Computed values

beta-quartz SiO$_{2}$, (0001) plane strained biaxially by +3%, remaining dimensions unchanged / GGA-PBE / calculated band gap E$_{g}$ 5.3 eV [expt.: unstrained SiO2 (phase not stated): band gap 9.0 eV (300 K)]
monoclinic Y$_{2}$In$_{3}$GaN$_{6}$ (Cm, #8) / vdW-DF-cx / calculated band gap E$_{g}$ 0.8 eV
cubic Cu$_{6}$AsPO$_{8}$ (P23, #195) / vdW-DF / calculated band gap E$_{g}$ 0.0 eV
rhombohedral ordered Si$_{0.5}$Ge$_{0.5}$ (R-3m, #166), [11-20] axis strained uniaxially by +2% / HSE03 / calculated band gap E$_{g}$ 0.7 eV [expt.: Si0.5Ge0.5 (alloy, amorphous): optical gap 1.45 eV (film, hydrogenated a-Si,Ge:H, about 50 at.% Ge, glow discharge, Tauc plot)]
CdGeSe$_{3}$, 2D slab / r²SCAN / calculated band gap E$_{g}$ 0.0 eV
tetragonal Mg$_{7}$S$_{5}$Se$_{2}$ (I-4m2, #119) / SCAN / calculated band gap E$_{g}$ 3.6 eV
monoclinic Ga$_{4}$AlAs$_{3}$Sb$_{2}$ (Cm, #8), (001) in-plane biaxial strain of -0.8% / GGA-PBE (remark: doubtful: the gap is so narrow that the bands may be crossed or inverted) / calculated band gap E$_{g}$ 0.1 eV
InSe, sheet / HSE06@PBE / calculated band gap E$_{g}$ 2.4 eV